DFT results

- trigonal Se1 Sn3 Te2 (space group P-3m1), (10-10) surface, 7.6 Å film: MACE-MPA-0 (machine-learned potential) specific surface energy 0.24 J m-2
- monoclinic tantalum vanadium niobium telluride TaVNbTe6 (space group Cm): revPBE D(E) averaged from about 0.4 eV below to about 0.4 eV above EF 0.452 states/eV per atom